Simulation summary

orthorhombic ordered Ta0.5Nb0.5N (Pmm2), (4+4) SL
functional: MACE-MPA-0 (machine-learned potential)
energy of formation: -0.99 eV per atom

trigonal Fe-Co-Ni-Pd compound Fe2Co2NiPd (P3m1), (2+2) SL
functional: PET-OMat-S (machine-learned potential)
energy of formation: 0.06 eV per atom

monoclinic Au-Cu-Pd compound AuCuPd (P2/m), (1+1) SL
functional: DFT-PBEsol
energy of formation: -0.06 eV per atom

Zn4S2TeSe (P-4m2), 3 + 3 superlattice
functional: DFT-PBEsol
energy of formation: -0.64 eV per atom

Li2TaSbS6 (R3), 1 + 1 superlattice
functional: DFT-PBEsol
energy of formation: -0.69 eV per atom

hexagonal V-Mn-Pb compound V3Mn3Pb2 (P-6m2)
functional: DFT-PBEsol
energy of formation: 0.25 eV per atom

orthorhombic Ti-Ru-Rh-Co compound TiRuRhCo (Pmmm)
functional: DFT-PBEsol
energy of formation: -0.36 eV per atom

PdNiGe2 (Pmc21)
functional: MACE-MPA-0 (machine-learned potential)
energy of formation: -0.37 eV per atom

CuPt-ordered In0.5Ga0.5Sb (R3m)
functional: DFT-PBEsol
energy of formation: -0.07 eV per atom

3R-MoSSe
functional: DFT (LDA)
remark: doubtful: it includes the strain energy of another functional's geometry
energy of formation: -0.90 eV per atom

cubic barium tantalum tin oxide Ba2TaSnO6 (Fm-3m), (1+1) SL
functional: DFT-r2SCAN
remark: doubtful: it includes the strain energy of another functional's geometry
energy of formation: -2.79 eV per atom

tetragonal Ge1 Hf1 O8 Si1 Sn1 (I-4), (1+1) SL
functional: DFT-PBEsol
energy of formation: -2.47 eV per atom